Simulation summary

DFT (PBEsol) run on La4Pt3Au [Pm-3m] finished: lattice parameter a = 5.971 Å